Simulation summary

Q: What does r2SCAN+SOC + Boltzmann transport with a constant mean free path give for SrIn3 in P63/mmc (r2SCAN structure) (remark: the same calculation in r2SCAN missed its lab check)?
A: The ordinary RH (B ∥ a, B → 0, 295 K) is 1.62 ×10⁻¹⁰ m³/C, the normal Hall coefficient at 295 K in a weak magnetic field parallel to c (negative for n-type conduction) is 7.66 ×10⁻¹⁰ m³/C and the orientation-averaged normal Hall coefficient at 295 K (low field, negative for n-type conduction) is 3.63 ×10⁻¹⁰ m³/C.

Q: What does RPBE+D4 give for interstitial N at the coincidence interface of Pnma NiSi(010) with two sheets of graphene (one solute atom per 1.13 nm², matched at 4:21 surface cells, rotated by 12.6°, graphene strained by 2.4% and 1%) (remark: not checked against measurements; an idealized interface, with no sites tried inside the graphene)?
A: The ΔE_seg for the preferred segregation site, vs an interstitial site in bulk NiSi (<0 = bound) is -3.14 eV.

Q: What does rev-vdW-DF2 with HSE06 band edges give for C on N's site in BN in F-43m (with the pure elements as reservoirs) (remark: not checked against measurements)?
A: The formation energy for EF in the middle of the band gap is 3.10 eV and the energetically most favorable charge state, Fermi level halfway between VBM and CBM is -1 e.

Q: What does r2SCAN-D4//PBE0-D3(BJ) give for the gas-phase reaction WF5(SH) → WF5 + SH (remark: not checked against measurements)?
A: The bond dissociation enthalpy (BDE) at 298 K is 264.5 kJ/mol.

Task: estimate the LAK on r2SCAN geometries result for an O atom (bonded to 3 In and 1 Ga at 2.00 to 2.26 Å) in amorphous mixed oxide of indium, gallium and zinc in the atomic proportions 3:2:1 (melt-quench model no. 1, without defects) (remark: such values missed their lab check; a learned potential made the glass).
Answer: ¹⁷O C_Q -2.71 MHz

Task: estimate the rev-vdW-DF2 result for CH3N(CH2)NH2 adsorbed on the Cu (111) facet.
Answer: shortest C–Cu bond length between adsorbate and surface 2.01 angstrom, shortest N–Cu bond length between adsorbate and surface 2.10 angstrom, largest C-N bond length inside the adsorbate 1.48 angstrom and d_N–N of the adsorbed species 1.45 angstrom

Q: What does rev-vdW-DF2//r2SCAN+rVV10 give for the reaction F(g) → F(surface) on Al(110) slab, initially bare, with F surface coverage of 1.1 atoms per square nanometre (periodic surface cell, 0.90 nm² in area) (remark: r2SCAN+rVV10 missed its lab check)?
A: The mean reaction energy between zero coverage and this coverage is -5.52 eV.

Task: estimate the HSE06 on r2SCAN geometries result for an O atom (bonded to 1 In and 2 Ga at 1.81 to 2.22 Å) in a-InGaO (In:Ga = 1:1) (melt-quench model no. 4, without defects) (remark: such values missed their lab check; a learned potential made the glass).
Answer: ¹⁷O C_Q 6.17 MHz